## amorphous In-Ga-Zn-O (In:Ga:Zn = 2:1:1), O atom (bonded to 4 In at 2.10 to 2.25 Å), quenched sample no. 7, free of defects
LAK on r2SCAN geometries results
remark: such values missed their lab check; a learned potential made the glass
nuclear quadrupole coupling constant C_Q of ¹⁷O: -0.98 MHz

## indium gallium oxide (amorphous, 1 In per 1 Ga), O atom (bonded to 3 In and 1 Ga at 2.14 to 2.25 Å), quenched sample no. 3, free of defects
r²SCAN results
remark: such values missed their lab check; a learned potential made the glass
nuclear quadrupole coupling constant C_Q of ¹⁷O: 1.87 MHz
ηQ: 0.07